Crystal; Space group; Case; Functional; Result
Sc2Rh5P2; P4/mmm; neutral native Rh interstitial, supercell of 36 atoms; PBEsol; N(E) within ~0.4 eV of EF 0.456 states/eV per atom
SrAgIn; P31m; Li substituting for Ag (next to 3 In and 6 Sr), 1 in 9; SevenNet-l3i5 (machine-learned potential); substitutional energy 0.30 eV